DFT results

Q: What does HSE06@PBE give for the (11-20) surface of MgZnO2 [P3m1] (9.8 Å film)?
A: The theoretical bandgap energy is 3.9 eV.
When Mg0.5Zn0.5O (alloy) is measured, the band gap is 4.5 eV (film, metastable solid solution).